Computed values

With DFT-r2SCAN, we obtain for Ca₂Ir₄ZnGa₃ (P-4m2) an optical reflectivity R at 450 nm of 56 %, an optical reflectivity R at 550 nm of 57 %, an optical reflectivity R at 633 nm of 59 % and an optical reflectivity R at 650 nm of 59 %. With DFT-r2SCAN, we obtain for MoCuP₂ (P6₃/mmc) an optical reflectivity R at 450 nm of 46 %, an optical reflectivity R at 550 nm of 50 %, an optical reflectivity R at 633 nm of 45 % and an optical reflectivity R at 650 nm of 46 %. Calculations on ScMg₂Ir (Cmcm) with DFT-r2SCAN yield an optical reflectivity R at 450 nm of 47 %, an optical reflectivity R at 550 nm of 43 %, an optical reflectivity R at 633 nm of 51 % and an optical reflectivity R at 650 nm of 51 %. Calculations on Ba₂MgPt₄In₃ (P-4m2) with DFT-r2SCAN yield an optical reflectivity R at 450 nm of 41 %, an optical reflectivity R at 550 nm of 58 %, an optical reflectivity R at 633 nm of 64 % and an optical reflectivity R at 650 nm of 64 %. Calculations on Ba2PtGa (P21/m) with DFT-r2SCAN yield an optical reflectivity R at 450 nm of 39 %, an optical reflectivity R at 550 nm of 52 %, an optical reflectivity R at 633 nm of 52 % and an optical reflectivity R at 650 nm of 51 %. Calculations on PdGa2Al (Cmcm) with DFT-r2SCAN yield an optical reflectivity R at 450 nm of 70 %, an optical reflectivity R at 550 nm of 67 %, an optical reflectivity R at 633 nm of 64 % and an optical reflectivity R at 650 nm of 64 %. Calculations on Mg₃Hf₅ (Pmm2) with DFT-r2SCAN yield an optical reflectivity R at 450 nm of 57 %, an optical reflectivity R at 550 nm of 59 %, an optical reflectivity R at 633 nm of 61 % and an optical reflectivity R at 650 nm of 62 %. With DFT-r2SCAN, we obtain for Ta4AlGe (P4/mcc) an optical reflectivity R at 450 nm of 51 %, an optical reflectivity R at 550 nm of 53 %, an optical reflectivity R at 633 nm of 52 % and an optical reflectivity R at 650 nm of 52 %. Calculations on Sc4MgSnC2 (P-6m2) with DFT-r2SCAN yield an optical reflectivity R at 450 nm of 39 %, an optical reflectivity R at 550 nm of 49 %, an optical reflectivity R at 633 nm of 52 % and an optical reflectivity R at 650 nm of 52 %. Calculations on BaLa₂Pt₉ (R-3m) with DFT-r2SCAN yield an optical reflectivity R at 450 nm of 53 %, an optical reflectivity R at 550 nm of 57 %, an optical reflectivity R at 633 nm of 59 % and an optical reflectivity R at 650 nm of 59 %. Calculations on HfRhAl₂ (Cmcm) with DFT-r2SCAN yield an optical reflectivity R at 450 nm of 44 %, an optical reflectivity R at 550 nm of 52 %, an optical reflectivity R at 633 nm of 54 % and an optical reflectivity R at 650 nm of 55 %. With DFT-r2SCAN, we obtain for CaPdZn₂ (Pnma) an optical reflectivity R at 450 nm of 55 %, an optical reflectivity R at 550 nm of 60 %, an optical reflectivity R at 633 nm of 65 % and an optical reflectivity R at 650 nm of 66 %.